Q: What does r2SCAN+rVV10 give for a surface O atom (bonded to 2 H and Hf; donating an H bond to O; 0.2 Å below the adsorbate-free surface's top heavy atom) beside intact adsorbed RuO4 on hydroxyl-terminated monoclinic HfO2 (-111) (terminal OH: 2.3 nm⁻², bridging OH: 2.3 nm⁻², H2O: 2.3 nm⁻²) (adsorbed at a surface density of 0.76 × 10¹⁴ per cm²) (remark: a bond of the surface opens)?
A: The shortest O–H bond length is 0.96 angstrom, the d_max(O–H) is 1.03 angstrom, the r(O-Hf) is 2.24 angstrom and the H···acceptor distance of the hydrogen bond donated to O is 1.54 angstrom.